Computed values

Ge7Se12F4 (P-4) | r2SCAN+rVV10 | theoretical density: 4.52 g/cm3 | E_compound − E_competing phases: 18 meV per atom | cohesive energy E_c: 3.58 eV/atom
MnP-type palladium monosilicide (Pnma) | r²SCAN | formation energy from the elements: -0.5 eV/atom; vs experiment: formation enthalpy = -54 kJ/mol
SiO(SO4) (P2_12_12_1) | a search for surface states (r2SCAN) | computed energy range of the band gap covered by surface states: 1.14 eV | computed extent of occupied surface states into the band gap: 1.14 eV | computed band gap narrowing due to unoccupied surface states: 0.00 eV
silver(I) nitrate (Pbca) | G0W0@r2SCAN (with r2SCAN's spin-orbit coupling added) | computed lowest direct G₀W₀ quasiparticle gap including SOC: 4.52 eV | computed E_g,dir − E_g (G0W0+SOC): 0.00 eV
Rh3GaAs2 (P2_1/m) | r2SCAN+rVV10 | magnetization M: 0.0 Bohr magnetons per atom
Zr6Pd2Hg (I4/mmm) | r²SCAN | formation energy from the elements: -0.4 eV/atom
MoSb2O8 (P2/c), element: O | r²SCAN | surface V_O formation energy: -0.70 eV
Nb6O (Fddd), (101) surface plane | r²SCAN | WF: 3.8 eV